Calculated properties

formula & symmetry & method & remark & lowest optical phonon at the zone centre (negative if imaginary) [cm⁻¹] \\
\hline
tetragonal B5 N4 P1 & I$\bar{4}$m2, #119 & SevenNet-l3i5 (machine-learned potential) & doubtful: it relaxed to a cell whose proportions differ from the given one's by over 8% & 222.0 \\
trigonal Hf1 Se1 Te1 & P3m1, #156 & rVV10 & - & 79.96 \\